| Formula | Symmetry | System | Theory | Remark | Result | experimental value |
|---|---|---|---|---|---|---|
| pristine (0001) facet of α-phase Al<sub>2</sub>O<sub>3</sub> | - | surface Al atom (bonded to 3 O, and to Cl of the adsorbate; 0.4 Å above the adsorbate-free surface's top heavy atom; one of 3 alike) beside intact adsorbed HfCl4, coverage 0.73 per nm² | HSE06 ΔSCF on r2SCAN+rVV10 geometries | its lab check passed, but had no case like this; at best metastable, as a reacted form is lower | Al 2p3/2 binding energy shift relative to the substrate peak 0.48 eV | - |
| gas-phase dissociative ionization e⁻ + AlH(nBu) → Al(nBu) + H⁺ + 2 e⁻ | - | - | r2SCAN-D4//ωB97X-D3(BJ) | not checked against measurements | E<sub>th</sub> (thermochemical, 0 K) 15.90 eV | - |
| amorphous mixed oxide of indium, gallium and zinc in the atomic proportions 1:2:1 | - | Ga atom (bonded to 4 O at 1.80 to 1.90 Å), defect-free, quenched sample 4 | LAK on r2SCAN geometries | such values missed their lab check; a learned potential made the glass; the sign means little, as η is near 1 | ⁷¹Ga quadrupolar coupling constant C_Q 18.5 MHz | - |
| SrHfO<sub>3</sub> perovskite | - | (001) film at +2% biaxial strain, space group Pnma, pseudocubic axes a ≤ b | r2SCAN+rVV10 | this method missed its lab check; r2SCAN+rVV10 missed a lab check of how strain shifts anatase's soft mode | polar soft-mode frequency ω<sub>SM</sub> along a 112 cm⁻¹; soft TO mode frequency for E ∥ b 112 cm⁻¹; ω<sub>soft</sub> (E ∥ c) 121 cm⁻¹; relative contribution of the soft mode to the lattice dielectric constant along a 0.27; soft-mode fraction of the ionic dielectric constant along b 0.27; soft-mode dielectric strength normalised to the sum over all polar phonons (E ∥ c) 0.32 | - |
| transition state in the aqueous cleavage of the Hf-N bond of Hf(NH2)3-NHHf(NH2)3 (a cluster model of a nitrogen-rich nitride of Hf) by acid hydrolysis with H3O⁺ | - | 3 further explicit waters, etchant at 1 mol/L, hydrolysis; at this point: Hf-N breaks | B3LYP-D4/C-PCM | - | Hf(central)–N(leaving) bond length 3.354 angstrom; imag. freq. (abs. value) 94 cm⁻¹ | - |
| Pt | Fm-3m | - | DFT (PBEsol) | - | energy of cohesion 6.41 eV/atom | cohesive energy = 565 kJ/mol (enthalpy of atomization) |
| NiSi(010) (clean surface, Pnma indexing, b = shortest axis) | - | Mo atom (in Cl3MoO; bonded to O and 3 Cl, and to Si of the surface) of reacted MoOCl4 (split into Cl3MoO (on Ni and Si) and Cl (on Si)), coverage 0.89 per nm² | PBEsol ΔSCF on r2SCAN+rVV10 geometries | its lab check passed, but had no case like this; the thin slab distorts; the surface is metastable, as it has a lower form; its calibration, in a metal, may not carry over; other products may be lower; less sure for a transition metal in a compound | molybdenum 3d5/2 electron binding energy below the Fermi level after calibration against a single experimental peak 228.47 eV | - |
| aqueous-phase Si-Si bond-breaking reaction of HF with SiH<sub>2</sub>(OH)-Si(GeH<sub>3</sub>)<sub>3</sub> (a model compound for SiGe) | - | 3 further explicit waters, etchant at 1 mol/L, associative path | r2SCAN-D4/SMD//B3LYP-D4 | this method missed its lab check | Gibbs free energy of the product complex relative to the separated reactants at 25 °C -77.3 kJ mol⁻¹ | - |
| ZnInGaO<sub>4</sub> | R3m | magnesium interstitial defect (Mg<sub>i</sub>), ordered model, charge +2, no free-carrier scattering, 1e20 defects/cm³, averaged over directions | r2SCAN + T-matrix and Boltzmann transport | this method missed its lab check on dopants that give free carriers; the defect's scattering is probably a little low; the real, disordered material conducts heat much less well | phonon thermal conductivity at room temperature with mean free paths limited to 20 nm by boundary scattering 4.53 W/m-K; phonon thermal conductivity at room temperature with mean free paths limited to 100 nm by boundary scattering 7.54 W/m-K; phonon thermal conductivity at room temperature with mean free paths limited to 1000 nm by boundary scattering 13.1 W/m-K | - |
| AlN | - | beryllium-vacancy pair (Be<sub>Al</sub>–V<sub>Al</sub>), net spin 0 μB at charge -2 and 1 μB at charge -3 | HISS | the spin is unsure; may be a broken-symmetry spin state; the pair isn't bound at some charges; this method missed its lab check | (-3/-2) level relative to the valence band maximum 3.34 eV; (-3/-2) level's depth below the conduction band minimum 3.28 eV | - |
| beryllium substituting for aluminum at the 180-degree domain wall on (21-30) in wurtzite AlN | - | an IDB* with a kink every 2½ cells, whose step moves those kinks, charge -1, one defect per 82 Å² of wall | LDA on r2SCAN+rVV10 geometries | not checked against measurements | activation energy for motion of an equal area of pristine domain wall 0.976 eV | - |
| amorphous Ta<sub>2</sub>O<sub>5</sub> surface bearing 4.7 OH groups per nm² | - | dichlorobis(cyclopentadienyl)hafnium adsorbed, 1.27 nm² cell, gas at 10 Pa | transition-state theory on rev-vdW-DF2//r2SCAN+rVV10 | not checked against measurements; one patch of a glass that a learned potential made; the slab has a lower form | common logarithm of the fraction of sites occupied by the intact molecule at equilibrium at 250 °C, disregarding reactions -3.0 | - |
| α-quartz SiO2(0001) with 9.7 geminal silanols per nm² | - | etch step (*O)Si(OH)3 + H2O(g) + NH3(g) → *OH + NH3(g) + Si(OH)4(g) (H2O breaking the last Si-O back bond, with NH3 as the proton's relay; once the site has reacted with 1 H2O), 1.44 nm² cell | r2SCAN+rVV10 | this method missed its lab check on barriers | E(TS) − E(adsorbed reactants) 0.91 eV; E<sub>TS</sub> (relative to separated reactants) -0.40 eV | - |
| O vacancy near where Al<sub>2</sub>O<sub>3</sub> meets the (0001) face of 4H-SiC | - | 5.3 Å into the amorphous Al2O3 from interface 2, the C face, (000-1), of 4H-SiC against Al2O3, at a site bonded to 3 Al, Fermi level at the VBM of 4H-SiC, against O2 molecules | r2SCAN meta-GGA | one site in one model; not converged with the cell's size; not checked against measurements | formation energy of the 0 charge state 6.75 eV | - |
| In<sub>2</sub>O<sub>3</sub> (amorphous) | - | In atom (bonded to 6 O; 2.87 Å from the defect) at interstitial H (charge +1; as a hydroxyl; nearest metals In at 2.9 Å, In at 2.9 Å, In at 2.9 Å, In at 3.1 Å and In at 3.1 Å) | r2SCAN meta-GGA | such values missed their lab check, which had only other elements; a learned potential made the glass | ¹¹⁵In NMR quadrupolar coupling parameter C_Q 231 MHz; electric-field-gradient (EFG) asymmetry η 0.50 | - |
| sulfur replacing silicon at a (112)[1-10] symmetrical tilt boundary in C11b MoSi<sub>2</sub> | - | 1.22 solute atoms per nm² | r2SCAN meta-GGA | not checked against measurements | segregation energy at the most favorable site relative to the corresponding bulk MoSi<sub>2</sub> site, negative if segregating -1.11 eV | - |